DFT results

[DFT (r2SCAN)] YScZn (space group P63/mmc): interband ε2 (3 eV) = 11, interband ε2 (5 eV) = 4.7
[DFT (r2SCAN)] Sr2IrPt3Si4 (space group P-4m2): interband ε2 (0.5 eV) = 41, interband ε2 (0.75 eV) = 54, interband ε2 (1 eV) = 35, interband ε2 (1.25 eV) = 36, interband ε2 (1.5 eV) = 25, interband ε2 (2 eV) = 15
[DFT (r2SCAN)] TiPdCuZn (space group F-43m): interband ε2 (0.5 eV) = 51, interband ε2 (0.75 eV) = 55, interband ε2 (1 eV) = 29, interband ε2 (1.25 eV) = 18, interband ε2 (1.5 eV) = 20, interband ε2 (2 eV) = 15
[DFT (r2SCAN)] Sc3RuGaAl2Ge2 (space group Amm2): interband ε2 (0.5 eV) = 16, interband ε2 (0.75 eV) = 20, interband ε2 (1 eV) = 25, interband ε2 (1.25 eV) = 20, interband ε2 (1.5 eV) = 18, interband ε2 (2 eV) = 20
[DFT (r2SCAN)] TaRu2Zn (space group Fm-3m): interband ε2 (3 eV) = 28, interband ε2 (5 eV) = 11
[DFT (r2SCAN)] MgZrAl2 (space group P4/mmm): interband ε2 (3 eV) = 15, interband ε2 (5 eV) = 11
[DFT (r2SCAN)] W3Cr2 (space group P4/mmm): interband ε2 (3 eV) = 25, interband ε2 (5 eV) = 22
[DFT (r2SCAN)] In2Ga2Ge (space group P4/mbm): interband ε2 (3 eV) = 8.4, interband ε2 (5 eV) = 2.0
[DFT (r2SCAN)] Pt3Ga2 (space group P63/mmc): interband ε2 (0.5 eV) = 83, interband ε2 (0.75 eV) = 64, interband ε2 (1 eV) = 29, interband ε2 (1.25 eV) = 21, interband ε2 (1.5 eV) = 22, interband ε2 (2 eV) = 25
[DFT (r2SCAN)] ordered Mg0.625Zn0.375 (space group I4/mmm): interband ε2 (3 eV) = 4.5, interband ε2 (5 eV) = 1.0
[DFT (r2SCAN)] Sc2PdSi3 (space group Cm): interband ε2 (0.5 eV) = 81, interband ε2 (0.75 eV) = 65, interband ε2 (1 eV) = 42, interband ε2 (1.25 eV) = 32, interband ε2 (1.5 eV) = 27, interband ε2 (2 eV) = 19
[DFT (r2SCAN)] ordered YMg0.5Zn1.5Pt2 (space group P-4m2): interband ε2 (0.5 eV) = 56, interband ε2 (0.75 eV) = 55, interband ε2 (1 eV) = 28, interband ε2 (1.25 eV) = 19, interband ε2 (1.5 eV) = 18, interband ε2 (2 eV) = 18
[DFT (r2SCAN)] Sc4SnC2Te (space group P-6m2): interband ε2 (3 eV) = 9.2, interband ε2 (5 eV) = 8.2
[DFT (r2SCAN)] Gd3OsAl3Ge2 (space group P-62m): interband ε2 (0.5 eV) = 12, interband ε2 (0.75 eV) = 10, interband ε2 (1 eV) = 13, interband ε2 (1.25 eV) = 16, interband ε2 (1.5 eV) = 18, interband ε2 (2 eV) = 18
[DFT (r2SCAN)] Zr4MnZn3 (space group P4/mmm): interband ε2 (0.5 eV) = 46, interband ε2 (0.75 eV) = 42, interband ε2 (1 eV) = 38, interband ε2 (1.25 eV) = 28, interband ε2 (1.5 eV) = 22, interband ε2 (2 eV) = 21
[DFT (r2SCAN)] Sr2Pt3GeSi4 (space group P-4m2): interband ε2 (3 eV) = 7.6, interband ε2 (5 eV) = 7.8
[DFT (r2SCAN)] SrRu4Sn6 (space group I-42m): interband ε2 (3 eV) = 19, interband ε2 (5 eV) = 9.9
[DFT (r2SCAN)] ScAu2Zn2 (space group I4/mmm): interband ε2 (3 eV) = 12, interband ε2 (5 eV) = 7.5
[DFT (r2SCAN)] Sr2Au3Zn6 (space group P-62m): interband ε2 (3 eV) = 6.8, interband ε2 (5 eV) = 4.2
[DFT (r2SCAN)] Y3Ir2 (space group R-3): interband ε2 (0.5 eV) = 64, interband ε2 (0.75 eV) = 47, interband ε2 (1 eV) = 36, interband ε2 (1.25 eV) = 26, interband ε2 (1.5 eV) = 24, interband ε2 (2 eV) = 24
[DFT (r2SCAN)] ZrMnFeP2 (space group I-4m2): interband ε2 (0.5 eV) = 43, interband ε2 (0.75 eV) = 49, interband ε2 (1 eV) = 24, interband ε2 (1.25 eV) = 21, interband ε2 (1.5 eV) = 19, interband ε2 (2 eV) = 14
[DFT (r2SCAN)] VRu5Ga4 (space group P4/mmm): interband ε2 (3 eV) = 19, interband ε2 (5 eV) = 7.8
[r2SCAN+rVV10] Ca2Sn2Bi (space group P4/mbm): interband ε2 (0.5 eV) = 21, interband ε2 (0.75 eV) = 19, interband ε2 (1 eV) = 21, interband ε2 (1.25 eV) = 32, interband ε2 (1.5 eV) = 36, interband ε2 (2 eV) = 20
[DFT (r2SCAN)] TiMoCrMn (space group F-43m): interband ε2 (3 eV) = 28, interband ε2 (5 eV) = 13
[DFT (r2SCAN)] La2MgPt2 (space group P4/mbm): interband ε2 (0.5 eV) = 72, interband ε2 (0.75 eV) = 47, interband ε2 (1 eV) = 26, interband ε2 (1.25 eV) = 20, interband ε2 (1.5 eV) = 23, interband ε2 (2 eV) = 11
[DFT (r2SCAN)] Mg4IrBi (space group C2/c): interband ε2 (3 eV) = 14, interband ε2 (5 eV) = 5.5
[DFT (r2SCAN)] Sc2Ni3Si5 (space group Cmc21): interband ε2 (3 eV) = 18, interband ε2 (5 eV) = 12
[r2SCAN+rVV10] LaAg2SnSe4 (space group P2/m): interband ε2 (0.5 eV) = 3.8, interband ε2 (0.75 eV) = 4.3, interband ε2 (1 eV) = 2.9, interband ε2 (1.25 eV) = 3.2, interband ε2 (1.5 eV) = 5.9, interband ε2 (2 eV) = 6.1
[DFT (r2SCAN)] ordered LaCu2Ga0.5Al0.5 (space group P-3m1): interband ε2 (0.5 eV) = 75, interband ε2 (0.75 eV) = 41, interband ε2 (1 eV) = 29, interband ε2 (1.25 eV) = 25, interband ε2 (1.5 eV) = 24, interband ε2 (2 eV) = 14
[r2SCAN+rVV10] V2CSe2 (space group R-3m): interband ε2 (0.5 eV) = 43, interband ε2 (0.75 eV) = 21, interband ε2 (1 eV) = 20, interband ε2 (1.25 eV) = 14, interband ε2 (1.5 eV) = 12, interband ε2 (2 eV) = 16
[DFT (r2SCAN)] ZrTa2Ga4 (space group I4/mmm): interband ε2 (3 eV) = 18, interband ε2 (5 eV) = 12
[DFT (r2SCAN)] Pd2ZrSi (space group Cmcm): interband ε2 (3 eV) = 13, interband ε2 (5 eV) = 7.8